{"formula": "F on O's site in amorphous Ga2O3", "case": "at an O site originally bonded to Ga at 1.82 Å, Ga at 1.91 Å, Ga at 1.95 Å", "xc": "HSE06", "remark": "a learned potential made the glass; not checked against measurements; one site in one model", "reaction energy for filling the oxygen vacancy with ½F2 (charge state 0 → +1, Fermi level at the CBM, negative if favorable) [eV]": -4.03, "reaction energy for filling the oxygen vacancy with ½F2 (charge state +2 → +1, Fermi level at the CBM, negative if favorable) [eV]": -5.00}